DFT results

| Crystal | Case | Method | Remark | Result |
|---|---|---|---|---|
| m-HfO2 | substitutional indium on the hafnium site next to substitutional zirconium on the hafnium site, charge -1, atom: In with 7 O at 2.10 to 2.39 Å, part of the defect | r²SCAN ΔSCF | such values missed their lab check, which had only other elements | In 3d binding energy minus that of indium substituting for hafnium in charge state -1 0.02 eV; initial-state component of the In 3d XPS chemical shift, referenced to indium substituting for hafnium in the -1 charge state 0.02 eV; core-hole screening contribution to the In 3d binding-energy shift with respect to substitutional In_Hf with charge -1 0.00 eV |
| amorphous ternary oxide containing indium and zinc in a mole ratio of 5 to 1 | In atom (neighbours O at 2.06, 2.06, 2.17 and 2.17 Å; H at 1.87 Å; nearest metal Zn at 3.07 Å; 1.87 Å from the defect) at interstitial H (charge -1; as H on metal; nearest metals In at 1.9 Å, In at 2.0 Å, In at 2.8 Å, Zn at 3.0 Å and In at 3.2 Å) | r²SCAN ΔSCF | not checked against measurements; a learned potential made the glass; usually not the lowest form at this charge; includes a lasting rearrangement of the glass; without the cell's charged background, about 0.2 eV higher per unit of positive charge | In 3d core-level binding energy shift relative to the In average in the defect-free film -0.24 eV |
| amorphous In-Ga oxide (In:Ga = 1:5) | In atom (neighbours O at 2.07, 2.11, 2.16, 2.18, 2.24 and 2.24 Å; nearest metal Ga at 2.88 Å; 3.06 Å from the defect) at interstitial H (charge +1; as a hydroxyl; nearest metals Ga at 2.4 Å, Ga at 2.6 Å, Ga at 2.9 Å, Ga at 2.9 Å and In at 3.1 Å) | HSE06 ΔSCF on r²SCAN geometries | not checked against measurements; a learned potential made the glass; includes a lasting rearrangement of the glass; without the cell's charged background, about 0.2 eV higher per unit of positive charge | In 3d core-level binding energy shift relative to the In average in the defect-free film -0.33 eV |
| amorphous phase of In-Ga-Zn-O with 10:1:1 cation stoichiometry | In atom (neighbours O at 2.10, 2.18, 2.21, 2.25 and 2.43 Å; H at 1.83 Å; nearest metal Zn at 3.14 Å; 1.83 Å from the defect) at an O vacancy holding two H (charge 0; as two H on metals; the missing O was bonded to 2 Ga and 1 Zn; nearest metals Ga at 1.6 Å, Ga at 2.1 Å, Zn at 2.1 Å, Ga at 3.2 Å and In at 3.5 Å) | r²SCAN ΔSCF | not checked against measurements; a learned potential made the glass; includes a lasting rearrangement of the glass | In 3d core-level binding energy shift relative to the In average in the defect-free film -0.24 eV |
| amorphous In-Ga-Zn oxide (In:Ga:Zn = 4:1:1) | In atom (with a share of the trapped electrons; neighbours O at 2.08, 2.10, 2.12 and 2.22 Å; nearest metal In at 2.99 Å; 1.99 Å from the defect) at an O vacancy with one H 2.5 Å away (charge -1; as H on metal; the missing O was bonded to 4 In; the metals nearest to the vacant site are In at 1.9 Å, In at 2.0 Å, In at 2.0 Å, In at 2.4 Å and In at 3.7 Å) | HSE06 ΔSCF on r²SCAN geometries | not checked against measurements; a learned potential made the glass; the structure isn't a minimum in HSE06; it may ionize in a larger cell; metals trap two of the electrons, and in HSE06 such forms are almost never as stable as charge +1; includes a lasting rearrangement of the glass; without the cell's charged background, about 0.2 eV higher per unit of positive charge | In 3d core-level binding energy shift relative to the In average in the defect-free film -0.49 eV |
| amorphous In-Ga-Zn oxide (In:Ga:Zn = 1:4:1) | In atom (neighbours O at 2.03, 2.06, 2.08, 2.11 and 2.36 Å; nearest metal Ga at 3.05 Å), defect-free, quenched sample 3 | HSE06 ΔSCF on r²SCAN geometries | not checked against measurements; a learned potential made the glass | In 3d core-level binding energy shift relative to the In average in the defect-free film -0.43 eV |
| amorphous phase of In-Ga-Zn-O with 5:1:6 cation stoichiometry | In atom (with a share of the trapped electrons; neighbours O at 2.09, 2.10 and 2.17 Å; nearest metal Zn at 2.82 Å; 4.02 Å from the defect) at interstitial H (charge -1; as a hydroxyl; nearest metals Zn at 2.2 Å, Zn at 2.4 Å, In at 2.5 Å, Zn at 2.7 Å and In at 2.7 Å) | r²SCAN ΔSCF | not checked against measurements; a learned potential made the glass; it may ionize in a larger cell; metals trap two of the electrons, and in HSE06 such forms are almost never as stable as charge +1; without the cell's charged background, about 0.2 eV higher per unit of positive charge | In 3d core-level binding energy shift relative to the In average in the defect-free film -0.62 eV |
| amorphous In-Ga-Zn oxide (In:Ga:Zn = 3:2:1) | In atom (neighbours O at 2.12, 2.14, 2.16, 2.18, 2.19 and 2.19 Å; nearest metal Ga at 2.95 Å), defect-free, quenched sample 3 | LAK ΔSCF on r²SCAN geometries | not checked against measurements; a learned potential made the glass | In 3d core-level binding energy shift relative to the In average in the defect-free film -0.53 eV |